Computed values

Formula  Symmetry  System  Functional  E_f [eV]
RhNiZn2  P4/mmm  neutral Zn vacancy (VZn), 32-atom cell, from the pure elements  r2SCAN meta-GGA  2.71
La2Pt4AlSi3  C222  neutral Pt vacancy (VPt) (site 3 of 3), 30-atom cell, from the pure elements  DFT (PBEsol)  3.28